Calculated properties

With r2SCAN ΔSCF on r2SCAN+rVV10 geometries, we obtain for an F atom (in a molecule with no bond to the surface; bonded to C; one of 8 alike) of intact adsorbed octafluorocyclobutane on bare amorphous InGaZnO4 (coverage 0.86 per nm²) (remark: its lab check passed, but had no case like this; one small patch, and a learned potential made the glass) a F 1s core ionization energy (relative to the vacuum level of the surface with no adsorbate, calibrated using one experimental peak) of 693.97 eV.
Calculations on Ca on Al's site next to Ge on Al's site in α-Al2O3 (R-3c) (charge +1, spin 1/2, about C1 symmetry, nucleus: Al with 6 O at 1.80 to 2.01 Å, 1.99 Å from the atom with the most spin) with DD-PBE0 on HSE06 geometries (remark: the sign means little, as η is near 1) yield an aluminum-27 nuclear quadrupole coupling eQV_zz/h of -4.02 MHz.